## YNbO4 in P2/c, No. 13, started as Pc
DFT (PBE) results
energy relative to the P2/c phase: 0.00 meV atom⁻¹

## CoFe in Cmmm, No. 65
DFT (r2SCAN) results
remark: doubtful: it includes the strain energy of another functional's geometry
energy relative to the P2/c phase: -23.57 meV atom⁻¹

## M-YTaO4
MACE-MPA-0 (machine-learned potential) results
energy relative to the P2/c phase: 4.37 meV atom⁻¹